Computed values

r2SCAN meta-GGA gives In7Al (space group Fm-3m) a real part of the relative permittivity at 633 nm of -46 and an optical dielectric constant (imaginary part, 633 nm) of 15. r2SCAN+rVV10 predicts that InTiS2 (indium titanium sulfide) (space group P3m1) has a real part of the relative permittivity at 633 nm of -2.0 and an optical dielectric constant (imaginary part, 633 nm) of 12. r2SCAN meta-GGA predicts that intermetallic La2Y2Ag (space group I4/mmm) has a real part of the relative permittivity at 633 nm of -3.8 and an optical dielectric constant (imaginary part, 633 nm) of 20. r2SCAN meta-GGA gives BaAgAu2Si (barium silver gold silicide) (space group P4/mmm) a real part of the relative permittivity at 633 nm of -0.64 and an optical dielectric constant (imaginary part, 633 nm) of 11. r2SCAN meta-GGA gives WMo2 (space group I4/mmm) a real part of the relative permittivity at 633 nm of 3.1 and an optical dielectric constant (imaginary part, 633 nm) of 29. r2SCAN meta-GGA gives intermetallic NdZn11 (space group I41/amd) a real part of the relative permittivity at 633 nm of 2.8 and an optical dielectric constant (imaginary part, 633 nm) of 46. r2SCAN meta-GGA gives intermetallic Sr12Au6In (space group Im-3) a real part of the relative permittivity at 633 nm of -4.0 and an optical dielectric constant (imaginary part, 633 nm) of 12. r2SCAN+rVV10 gives AsTe (space group I4/mmm) a real part of the relative permittivity at 633 nm of -28 and an optical dielectric constant (imaginary part, 633 nm) of 14. r2SCAN meta-GGA predicts that intermetallic CaZn2 (space group Imma) has a real part of the relative permittivity at 633 nm of -12 and an optical dielectric constant (imaginary part, 633 nm) of 21. r2SCAN meta-GGA predicts that intermetallic SmPd2Ga2 (space group I4/mmm) has a real part of the relative permittivity at 633 nm of -7.9 and an optical dielectric constant (imaginary part, 633 nm) of 7.3. r2SCAN meta-GGA gives intermetallic Ca3Ag4 (space group R-3) a real part of the relative permittivity at 633 nm of -13 and an optical dielectric constant (imaginary part, 633 nm) of 9.2. r2SCAN meta-GGA predicts that intermetallic Zr3AgZn2 (space group P4/mmm) has a real part of the relative permittivity at 633 nm of -2.7 and an optical dielectric constant (imaginary part, 633 nm) of 23. r2SCAN meta-GGA predicts that Ca2AgNiN2 (calcium silver nickel nitride) (space group Pmmm) has a real part of the relative permittivity at 633 nm of 6.0 and an optical dielectric constant (imaginary part, 633 nm) of 4.5. r2SCAN meta-GGA gives InNb3S6 (indium niobium sulfide) (space group P63/mcm) a real part of the relative permittivity at 633 nm of 15 and an optical dielectric constant (imaginary part, 633 nm) of 5.1. r2SCAN+rVV10 gives SrMo6Te8 (space group R-3) a real part of the relative permittivity at 633 nm of 18 and an optical dielectric constant (imaginary part, 633 nm) of 8.4. r2SCAN meta-GGA gives La2YGaO (lanthanum yttrium gallium oxide) (space group P4/mmm) a real part of the relative permittivity at 633 nm of -8.7 and an optical dielectric constant (imaginary part, 633 nm) of 19. r2SCAN meta-GGA predicts that TaPd6Te (tantalum palladium telluride) (space group P4/mmm) has a real part of the relative permittivity at 633 nm of 6.6 and an optical dielectric constant (imaginary part, 633 nm) of 28. r2SCAN meta-GGA predicts that Nb5Se4 (space group I4/m) has a real part of the relative permittivity at 633 nm of 0.46 and an optical dielectric constant (imaginary part, 633 nm) of 19. r2SCAN meta-GGA predicts that intermetallic YHf2Ru3 (space group P4/mmm) has a real part of the relative permittivity at 633 nm of 1.2 and an optical dielectric constant (imaginary part, 633 nm) of 20. r2SCAN meta-GGA gives intermetallic ZnGa4Sn (space group C2/m) a real part of the relative permittivity at 633 nm of -37 and an optical dielectric constant (imaginary part, 633 nm) of 32. r2SCAN meta-GGA gives ordered Mg1.5Zn0.5Rh (space group Cmmm) a real part of the relative permittivity at 633 nm of -9.4 and an optical dielectric constant (imaginary part, 633 nm) of 14. r2SCAN meta-GGA gives intermetallic TaPt3Al2 (space group P4/mmm) a real part of the relative permittivity at 633 nm of -3.1 and an optical dielectric constant (imaginary part, 633 nm) of 14. r2SCAN meta-GGA gives TbTl (space group Pm-3m) a real part of the relative permittivity at 633 nm of -6.1 and an optical dielectric constant (imaginary part, 633 nm) of 26. r2SCAN meta-GGA gives HfCuB (space group Cmcm) a real part of the relative permittivity at 633 nm of 8.9 and an optical dielectric constant (imaginary part, 633 nm) of 19. r2SCAN meta-GGA predicts that Pd9AuTe2 (palladium gold telluride) (space group P4/mmm) has a real part of the relative permittivity at 633 nm of -13 and an optical dielectric constant (imaginary part, 633 nm) of 28. r2SCAN+rVV10 predicts that Ga4BiAs3 (gallium bismuth arsenide) (space group P-43m) has a real part of the relative permittivity at 633 nm of 15 and an optical dielectric constant (imaginary part, 633 nm) of 10. r2SCAN meta-GGA predicts that Eu3S4 (europium sulfide) (space group I-43d) has a real part of the relative permittivity at 633 nm of 3.6 and an optical dielectric constant (imaginary part, 633 nm) of 1.0. r2SCAN meta-GGA gives Li3CdSi (space group Cmcm) a real part of the relative permittivity at 633 nm of 8.3 and an optical dielectric constant (imaginary part, 633 nm) of 6.9. r2SCAN meta-GGA gives intermetallic Zr2ZnIn3 (space group Cmmm) a real part of the relative permittivity at 633 nm of 6.7 and an optical dielectric constant (imaginary part, 633 nm) of 21. r2SCAN meta-GGA gives Ba4CaInAl5 (space group P-6m2) a real part of the relative permittivity at 633 nm of -1.0 and an optical dielectric constant (imaginary part, 633 nm) of 17. r2SCAN meta-GGA gives intermetallic YHfRh2 (space group P4/mmm) a real part of the relative permittivity at 633 nm of -3.2 and an optical dielectric constant (imaginary part, 633 nm) of 11. r2SCAN meta-GGA gives intermetallic CaY2Pd9 (space group P4/mmm) a real part of the relative permittivity at 633 nm of 9.8 and an optical dielectric constant (imaginary part, 633 nm) of 13.